1. Co segregated to the coincidence interface between Rh(111) and TiN(001), most stable site, one solute atom per 1.00 nm², matched at 16:11 surface cells, rotated by 4.3°, TiN strained by 2.4% and -0.8%: r2SCAN meta-GGA (remark: an idealized interface, with no sites tried inside the TiN) distance from the Co solute to the nearest Rh atom 2.59 Å, Bader charge on the Co solute atom 0.49 e, Hirshfeld magnetic moment on the Co solute atom 2.15 Bohr magnetons, Voronoi cell volume of the Co solute 13.3 Å³